manganese tetraboride in Pnnm by PBE → highest magnetic moment on any atom 0.58 Bohr magnetons, magnetization 0.00 T, unsigned degree of spin polarisation at EF 0.0 %, energetic preference for ferromagnetism over the lowest-lying alternative ordering -6 meV per magnetic atom
LuRuO4 in P2/c by r²SCAN → magnetic moment per atom 0.0 Bohr magnetons per atom
CsTlHfO3 in Cmcm by r²SCAN → formation energy from the elements -2.4 eV/atom
ZrI2 in R3m by diffusion Monte Carlo on cohesion (with LDA's fixed nodes, against r2SCAN+rVV10) → DMC correction to the cohesive energy -0.01 eV/atom
CsAlI4 in Pnma by HSEsol → formation energy from the elements -1.1 eV/atom
Rb2CuAuF8 in Fmmm by r²SCAN → formation energy from the elements -2.0 eV/atom
SrLaVO4 in I4mm by r²SCAN → highest magnetic moment on any atom 1.36 Bohr magnetons, magnetization 0.00 T, unsigned degree of spin polarisation at EF 0.0 %
Y3BiS6 in Pm by r2SCAN+D4 → magnetic moment per atom 0.0 Bohr magnetons per atom
Co2O2(SO4)·3H2O in Cc by HSE06 → magnetic moment per atom 0.0 Bohr magnetons per atom
Ca2PdH4 in Imm2 by r²SCAN → volume 14 A^3/atom
BaPdGe in P213 by r²SCAN → volume 26 A^3/atom
Rb2Fe5O9 in P-3m1 by r²SCAN → magnetic moment per atom 0.0 Bohr magnetons per atom
MgHfOsSn in F-43m by HSE06 → calculated VBM–CBM gap 1.0 eV
Tl2BiInO4 in C2/c by r2SCAN+rVV10 → magnetic moment per atom 0.0 Bohr magnetons per atom
NaCoMn2O6 in P1 by r2SCAN+U → volume 12 A^3/atom
CuBeBSe3 in C2221 by HSE06 → magnetic moment per atom 0.0 Bohr magnetons per atom